{"compound": "ordered BaHf₀.₅Ti₀.₅RhSb₂", "space_group": "C222", "method": "PET-OMAD-S (machine-learned potential)", "volume [Å³ per atom]": 26}
{"compound": "Cu₂CoSiSe₄", "space_group": "Fmm2", "method": "SevenNet-0 (machine-learned potential)", "shear modulus (Hill average) [GPa]": 18.11, "Young's modulus (Hill average) [GPa]": 49.60, "highest zone-centre vibration of the computed cell [cm⁻¹]": 343.4, "Poisson's ratio (Hill average)": 0.370, "longitudinal speed of sound in a polycrystal [km/s]": 4.102, "transverse speed of sound in a polycrystal [km/s]": 1.866}
{"compound": "SnTiTe4", "space_group": "P2/m", "system": "at 1.5 GPa", "method": "DFT-LDA", "theoretical band gap [eV]": 0.0}
{"compound": "La2ZrInO", "space_group": "P4/mmm", "method": "HSEsol+SOC", "density of states within about 0.2 eV of the Fermi level [states/eV per atom]": 0.847}
{"compound": "ordered Mg₀.₄Zn₀.₆S₀.₂Se₀.₈", "space_group": "R3m", "method": "PET-OMat-S (machine-learned potential)", "formation energy [eV per atom]": -0.9}
{"compound": "Ca6Se3O2", "space_group": "C2/m", "system": "+1% biaxial strain in the (001) plane", "method": "HSE06 hybrid DFT", "theoretical smallest direct gap [eV]": 1.117}
{"compound": "ordered Ga₀.₅Al₀.₅Sb", "space_group": "R3m", "method": "DFT-LDA", "volume [Å³ per atom]": 28}
{"compound": "AlB₃N₂As₂", "space_group": "Cmm2", "method": "PET-MAD-S 1.6 (machine-learned potential)", "formation energy [eV per atom]": 0.0}